Computed values

| Formula | System | Functional | Remark | ⁹¹Zr quadrupole coupling constant C<sub>Q</sub> [MHz] |
|---|---|---|---|---|
| m-zirconium oxide | Cl<sub>O</sub>-N<sub>O</sub> pair, charge -1, spin 1/2, on the O site with 4 Zr at a mean 2.21 Å and the O site with 3 Zr at a mean 2.09 Å, about C1 symmetry, nucleus: Zr with 6 O at 2.10 to 2.28 Å and 1 Cl at 2.42 Å, with the most spin | DD-PBE0 on HSE06 geometries | not checked against measurements | -23.6 |